Simulation summary

amorphous SiO2 with 4.1 × 10¹⁴ F atoms/cm², etch step (*O)SiF3 + CF4(g) → *OCF3 + SiF4(g) (CF4 breaking the last Si-O back bond; once the site has reacted with 1 HF), Si site, reactant r(Si-F) = 1.56, 1.57, 1.57 Å and r(Si-O) = 1.61 Å, rupture of the 1.61 Å bond, A_cell = 1.45 nm² by HSE06-D3(BJ)//r²SCAN+rVV10 (remark: one edge is a state of the slab's back; one patch of a glass that a learned potential made; one site of one small amorphous model; the surface is metastable, as it has a lower form) => calculated gap of the thin slab with its surface states (before the step) 7.63 eV, highest occupied level of the slab (before the step, relative to vacuum) -9.85 eV, lowest unoccupied level of the slab (before the step, relative to vacuum) -2.22 eV, calculated gap of the thin slab with its surface states (at the transition state) 4.14 eV, calculated gap of the thin slab with its surface states (after the step, with any gaseous product gone) 7.64 eV, highest occupied level of the slab (after the step, with any gaseous product gone, relative to vacuum) -9.84 eV
amorphous Si3N4 surface with 4.3 F/nm² and 4.3 NH/nm², etch step (*N)3SiF + F2(g) → (*N)2SiF2 + *NF (F2 breaking the Si-N back bond), cleavage of the 1.80 Å bond of the Si initially coordinated by F at 1.58 Å and N at 1.73, 1.77 and 1.80 Å, cell area 1.16 nm² by r²SCAN+rVV10 (remark: one patch of a glass that a learned potential made; one site of one small amorphous model; the surface is metastable, as it has a lower form) => calculated gap of the thin slab with its surface states (before the step) 4.04 eV
Si(100)-(2×1) surface with one NH2 and one H per dimer (all NH2 on the same side of the dimer row), etch step (*Si)2(*SiH)Si(NH2) + HF(g) → (*Si)(*SiH)SiF(NH2) + *SiH (HF breaking the Si-Si back bond), 1.18 nm² slab model by HSE06-D3(BJ)//r²SCAN+rVV10 (remark: its k-points omit Γ, so the gap may be too wide) => calculated gap of the thin slab with its surface states (before the step) 1.96 eV, highest occupied level of the slab (before the step, relative to vacuum) -4.82 eV, lowest unoccupied level of the slab (before the step, relative to vacuum) -2.86 eV, calculated gap of the thin slab with its surface states (at the transition state) 2.04 eV